Simulation summary

r²SCAN+rVV10 gives C2H10N12O (space group P-1) a mh at 2° to [100] of 3.7 m0 and a mh* (15° from c*) of 8.9 m0.
HSE06 predicts that LaZr4N6 (space group Cmcm) has a computed electronic band gap of 0.00 eV.
r²SCAN+rVV10 gives C6H7N3OS (space group P-1) a G of 8.8 GPa, a Young's modulus of 23.0 GPa, a Poisson's ratio ν of 0.30, a mass density of 1.68 g/cc, a bulk modulus B of 13.9 GPa and a universal anisotropy index A^U of 12.
r2SCAN predicts that ScAuZn11 (space group C2/m) (remark: metallic, and in good metals electrons carry most of the heat) has a bulk-to-shear modulus ratio of 2.03, a longitudinal wave velocity of 4.57 km s⁻¹, a shear-wave speed cs of 2.49 km s⁻¹, an average speed of sound of 2.78 km s⁻¹, a ΘD of 335 K and a κL,min of 0.87 W/m·K.
r2SCAN gives Y4C3 (space group I-43d) a valence-band separation Ev1 − Ev2 of 0.00 eV.
r2SCAN gives AuTeO4 (space group P21/c) an electric field gradient (EFG) Vzz at tellurium nuclei of -12.0 ×10²¹ V/m² and an electric field gradient asymmetry η at the tellurium nucleus of 0.30.
r2SCAN gives Sr2Pt3SnGe4 (space group P-4m2) a density of electronic states at εF of 0.37 per eV per atom.
r2SCAN gives Mg2Rh5GaP2 (space group P4/mbm) a Rh 4d electron count per atom (filled states) of 8.4, a band center ε_4d − EF of occupied Rh states of -3.22 eV, a Ga 4s electron count per atom (filled states) of 1.2, a band center ε_4s − EF of occupied Ga states of -7.52 eV, a Ga 4p electron count per atom (filled states) of 2.4 and a band center ε_4p − EF of occupied Ga states of -3.63 eV.
r²SCAN+rVV10 gives Cs2SiTeS2 (space group C2/m) an electric field gradient (EFG) Vzz at silicon nuclei of -3.08 ×10²¹ V/m², an electric field gradient asymmetry η at the silicon nucleus of 0.72, an electric field gradient (EFG) Vzz at tellurium nuclei of 49.8 ×10²¹ V/m² and an electric field gradient asymmetry η at the tellurium nucleus of 0.13.
r²SCAN+rVV10 predicts that CuAlBr2Cl2 (space group C2) has an electron effective mass of 0.39 m0.
r2SCAN predicts that Ca4Pd (space group I41/amd) has a G of 13.6 GPa, a Young's modulus of 34.6 GPa, a Poisson's ratio ν of 0.27, a mass density of 2.50 g/cc, a bulk modulus B of 25.0 GPa and a universal anisotropy index A^U of 0.14.
r²SCAN+rVV10 gives CsBaTaSe4 (space group P21/m) a computed minimum direct band gap with spin-orbit coupling of 2.48 eV.